We ran r2SCAN+rVV10 with HSE06 band edges on Fm-3m gold(110) on P3$_{2}$21 silica(01-11) (remark: this method failed a lab check: a barrier's change between two metals on one substrate) and found that its Schottky barrier to the conduction band is 4.31 eV and its Schottky barrier to the valence band is 3.56 eV. Experiment gives Au on SiO2 (amorphous) a Schottky barrier for electrons of 4.1 eV (film, zero oxide field, internal photoemission).
We ran r2SCAN+rVV10 on a film of tungsten(110) on dimolybdenum nitride (001) and found that its interfacial work of separation is 4.53 J m-2, its interfacial work of adhesion (bounded above by 2γ of the metal) is 4.53 J m-2, its Young–Dupré contact angle is 80.9 deg and its interlayer distance at the interface is 2.19 Å.
When the F-43m zinc sulfide (100)/P4$_{1}$2$_{1}$2 silica(001) heterojunction is calculated with r2SCAN+rVV10 with HSE06 band edges, the valence band offset ΔE$_{v}$ (positive if lower in SiO$_{2}$) is 1.92 eV and the conduction band offset ΔE$_{c}$ (positive if lower in SiO$_{2}$) is -2.24 eV. Measurements on the interface of SiO2 with ZnS find a valence band offset of 2.8 eV (ZnS's edge is the higher, (111) face).
We ran r2SCAN on BiGaGe7O18 (P-1) and found that its shear modulus G is 127 GPa and its Young's modulus is 321 GPa.
When Cr5B6 (Cmmm) is calculated with PBEsol, the ΔE$_{f}$ is -0.54 eV/atom.
When a Fm-3m platinum(100)/P6$_{3}$/mmc trititanium aluminide (10-10) stack, coincidence cell 4 is calculated with r2SCAN+rVV10, the interfacial work of separation is 6.33 J m-2, the minimum atom–atom distance between film and substrate is 2.46 Å and the ΔΦ (Pt relative to Ti$_{3}$Al) is 2.28 eV.
When a F-43m copper(I) bromide (100)/Cmcm silver copper sulfide (010) stack is calculated with r2SCAN+rVV10, the interfacial work of separation is 0.757 J m-2, the minimum atom–atom distance between film and substrate is 2.15 Å and the interfacial dipole energy is 0.227 eV.
We ran r2SCAN+rVV10 on a R-3c nickel carbide (01-12)/R-3c indium fluoride (0001) stack (remark: this method failed a lab check: work of separation) and found that its interfacial work of separation is 1.54 J m-2.